slab model of the tetragonal Hf0.5Zr0.5O2 (101) surface (P42/nmc, free-standing, 6 cation layers), indexed on a 3.6 × 3.6 × 5.2 Å cell, Hf and Zr in alternate planes, with 2 H2O taken up on each face per 45 Å² cell
functional: r2SCAN+rVV10
remark: not checked against measurements
surface stress along the cell's 7.16 Å edge (positive if tensile): 1.72 N/m
surface stress perpendicular to the cell's 7.16 Å edge (positive if tensile): 1.50 N/m
magnitude of the shear surface stress along the cell's 7.16 Å edge: 0.65 N/m